monoclinic HfO2 (P21/c), interstitial Cu, net spin 1 μB at charge 0 and 0 μB at charge -1 by HSE06 (remark: one charge is never the lowest (negative U); from an extrapolated curve; such barriers missed their lab check, and real ones can be far lower) -> ΔEb for electron capture, q = 0 (classical, from potential energy curves along the configuration coordinate) 0.00 eV
4H-carborundum, Ta at an interstitial site (Ta_i), M_tot = 0 μ_B at q = +3, M_tot = 1 μ_B at q = +2 by HSE06 (remark: from an extrapolated curve; such barriers missed their lab check, and real ones can be far lower) -> ΔEb for electron capture, q = +3 (classical, from potential energy curves along the configuration coordinate) 1.54 eV